First-principles data

[DFT-PBEsol] CuInP2S6-type monolayer of CuGaP2Se6 at the transition state of uniform reversal with its dipole opposite to the polar form's, the polar form is taken with its dipole pointing up, in an applied vertical field D/ε0, positive upward, atoms held fixed (remark: not checked against measurements): energy relative to its polar form at -2 V/nm = 16.13 meV per 10-atom cell, energy relative to its polar form at -1 V/nm = 23.63 meV per 10-atom cell, energy relative to its polar form at -0.4 V/nm = 28.19 meV per 10-atom cell, energy relative to its polar form at 0 V/nm = 31.26 meV per 10-atom cell, energy relative to its polar form at 0.4 V/nm = 34.35 meV per 10-atom cell, energy relative to its polar form at 1 V/nm = 39.02 meV per 10-atom cell